First-principles data

We ran B3LYP-D4/C-PCM with no outer waters on the uncharged aqueous species [CrCl₂(OH)(H₂O)₃] (octahedral structure, 2S + 1 = 4) and found that its highest harmonic wavenumber is 3808 cm-1.
We ran B3LYP-D4/C-PCM with no outer waters on [Sn(C₂O₄)(OH)₂]2- in aqueous media (distorted seesaw, singlet, ligand bound by 2 carboxyl O; ligand, in any protonation state: oxalate) and found that its highest harmonic wavenumber is 3791 cm-1.
When [Ni(N₂H₄)(H₂O)₅]2+ (solvent: water) (octahedral, triplet, ligand bound by 1 amine N; ligand, in any protonation state: hydrazine) is calculated with B3LYP-D4/C-PCM with no outer waters, the highest harmonic wavenumber is 3825 cm-1.
When [Ga(C₅HF₆O₂)(H₂O)₄]2+ (solvent: water) (octahedral, singlet, ligand bound by 2 carbonyl O; ligand, in any protonation state: hexafluoroacetylacetonate) is calculated with B3LYP-D4/C-PCM with no outer waters, the highest harmonic wavenumber is 3783 cm-1.
We ran B3LYP-D4/C-PCM with no outer waters on [Ru(C₃H₆NO₂)(H₂O)₄]2+ (solvent: water) (octahedral, doublet, ligand bound by 1 amine N and 1 carboxyl O; ligand, in any protonation state: β-alaninate) and found that its highest harmonic wavenumber is 3793 cm-1.
We ran B3LYP-D4/C-PCM with no outer waters on [Ru(C₅H₈NO₄)(OH)(H₂O)₃]⁺ in aqueous solution (octahedral, doublet, ligand bound by 1 amine N and 1 carboxyl O, protonated at carboxyl O; ligand, in any protonation state: L-glutamate) and found that its highest harmonic wavenumber is 3803 cm-1.
When [Cd(C₃H₃N₂)(H₂O)₅]⁺ in aqueous solution (octahedral, singlet, ligand bound by 1 ring N; ligand, in any protonation state: pyrazole) is calculated with B3LYP-D4/C-PCM with no outer waters, the highest harmonic wavenumber is 3831 cm-1.
We ran B3LYP-D4/C-PCM with no outer waters on [HfCl(OH)₂(H₂O)₄]⁺ in aqueous solution (pentagonal bipyramidal, S = 0) and found that its highest harmonic wavenumber is 3844 cm-1.
When aqueous [InCl5(H2O)]²⁻ (octahedral, singlet) is calculated with B3LYP-D4/C-PCM with no outer waters, the highest harmonic wavenumber is 3796 cm-1.
We ran B3LYP-D4/C-PCM with no outer waters on aqueous [RuF2(H2O)4]²⁺ (octahedral, triplet) and found that its highest harmonic wavenumber is 3741 cm-1.
We ran B3LYP-D4/C-PCM with no outer waters on the uncharged aqueous species [CrO₂(H₃SiO₄)(OH)] (tetrahedral, singlet, ligand bound by 1 O, protonated at O ×3; ligand, in any protonation state: silicate) and found that its highest harmonic wavenumber is 3809 cm-1.
We ran B3LYP-D4/C-PCM with no outer waters on aqueous [Co(NH3)2(H2O)4]³⁺ (octahedral, singlet) and found that its highest harmonic wavenumber is 3776 cm-1.
We ran B3LYP-D4/C-PCM with no outer waters on [Bi(C₃H₄N₂)(H₂O)₇]³⁺ in aqueous solution (dodecahedral, singlet, ligand bound by 1 ring N, protonated at ring N; ligand, in any protonation state: pyrazole) and found that its highest harmonic wavenumber is 3826 cm-1.
We ran B3LYP-D4/C-PCM with no outer waters on aqueous [Ru(NH3)4(H2O)2]³⁺ (octahedral, doublet) and found that its highest harmonic wavenumber is 3793 cm-1.
When [Al(C₆H₄NO₂)(H₂O)₄]2+ (solvent: water) (octahedral, singlet, ligand bound by 1 carboxyl O and 1 ring N; ligand, in any protonation state: picolinate) is calculated with B3LYP-D4/C-PCM with no outer waters, the highest harmonic wavenumber is 3807 cm-1.
We ran B3LYP-D4/C-PCM with no outer waters on [Ta(O₂)(OH)₅]2- in aqueous media (distorted pentagonal bipyramidal, singlet, ligand bound by 2 O; ligand, in any protonation state: peroxide) and found that its highest harmonic wavenumber is 3832 cm-1.